According to r2SCAN+rVV10, a (101)-oriented surface of FeRh$_5$Ga$_4$ (No. 123) (11.7 Å thick) has a total magnetic moment per atom of 0.42 μ_B/atom.